Calculated properties

double perovskite Sr2MgWO6 (No. 87) by DFT-r2SCAN → highest polar LO phonon frequency 766 cm^-1
Ba4GeP4 (No. 218) by r2SCAN+rVV10 → phonon free energy Fph(50 K) 27 meV atom⁻¹, phonon free energy Fph(100 K) 21 meV atom⁻¹, phonon free energy Fph(200 K) -2 meV atom⁻¹, phonon free energy Fph(298 K) -37 meV atom⁻¹, phonon free energy Fph(600 K) -186 meV atom⁻¹, phonon free energy Fph(1000 K) -444 meV atom⁻¹